DFT results

Task: estimate the transition-state theory on optB88-vdW//r²SCAN+rVV10 (no better than guessing on published processes) result for the initial uptake of trimethylaluminium after the inhibitor acetic acid (100 Pa; a layer with a one-molecule gap in each cell wherever it stays) on pristine Cu(111) compared to a-Al2O3 with a surface OH density of 7.2 per nm² (precursor partial pressure 10 Pa) (remark: r2SCAN+rVV10 missed its lab check on sticking probabilities; first steps on ideal surfaces, not a film's selectivity; one patch of a glass that a learned potential made; the slab has a lower form; this approach missed its lab check on selectivity; uptake on Al2O3 is rough; uptake on Cu(111) is rough).
Answer: base-10 logarithm of the uptake rate on Cu(111) relative to Al2O3 at 150 °C -0.6, base-10 logarithm of the uptake rate on Cu(111) relative to Al2O3 at 250 °C -0.2 and base-10 logarithm of the uptake rate on Cu(111) relative to Al2O3 at 350 °C 0.1